Computed values

When zincblende Al$_{0.75}$Sc$_{0.25}$N with 12.5% La cation substitution (stress-free, one quasi-random Al30Sc12La6N48 cell) is calculated with r2SCAN+rVV10, the average Bader charge of Al is 2.48 e, the average Bader charge of Sc is 1.86 e, the average Bader charge of La is 1.78 e and the average Bader charge of N is -2.23 e.

When the reaction O-H* + Hf(NMe2)4 → O-Hf(NMe2)3* + HNMe2 (first ligand exchange) on 4H-SiC(0001), with one OH on each top Si atom (0.98 nm² cell) is calculated with HSE06-D3(BJ)//r2SCAN+rVV10 (remark: r2SCAN+rVV10 missed its lab check on barriers; a barrierless path may exist; a lower path may exist; on the hexagonally stacked one of this polytype's two terraces), the activation barrier relative to the adsorbed state is 0.20 eV and the apparent activation energy (TS relative to the separated reactants) is -0.65 eV.

We ran rev-vdW-DF2//r2SCAN+rVV10 on the etch step (*O)2SiF2 + HF(g) + HF(g) → (*O)SiF3 + *OH + HF(g) (HF breaking the Si-O back bond, with a second HF as the proton's relay; once the site has reacted with 1 HF) on α-cristobalite SiO2(101) with 4.9 F per nm² (1.63 nm² cell) (remark: not checked against measurements) and found that its co-adsorption energy of the two reactant molecules (negative if bound) is -0.59 eV, its overall reaction energy (isolated reactants to isolated products) is -0.18 eV, its ΔE$_{rxn}$ (separated reactants → separated products, best site found) is -0.46 eV and its reaction energy from separated reactants to adsorbed products is -0.42 eV.

When an In atom (neighbours O at 2.06, 2.14, 2.21 and 2.63 Å; H at 1.69 Å; nearest metal In at 3.17 Å; 1.69 Å from the defect) at an O vacancy holding two H (charge 0; as two H on metals; the missing O was bonded to 1 In, 1 Ga and 1 Zn; nearest metals Zn at 2.6 Å, In at 2.6 Å, Ga at 2.7 Å, Zn at 2.9 Å and Zn at 3.2 Å) in low-density amorphous structure of InGaZnO$_4$ at 5.53 grams per cubic centimetre is calculated with r2SCAN ΔSCF (remark: not checked against measurements; a learned potential made the glass), the ΔBE(In 3d) relative to the In mean in the defect-free film is 0.07 eV.